Computed values

compound & case & functional & remark & V contribution to the conduction band minimum [%] & CBM exchange splitting ΔE$_{ex}$ (minority − majority) [eV] \\
\hline
substitutionally V-doped HfS$_2$ (P-3m1, 4.17% of Hf sites, 6.2×10²⁰ cm⁻³) & non-SOC calculation, bulk layered phase, ordered array of charge-neutral dopants, undoped lattice constants from r2SCAN+rVV10 & TASK on r²SCAN+rVV10 geometries & not checked against measurements & 13 & -0.098 \\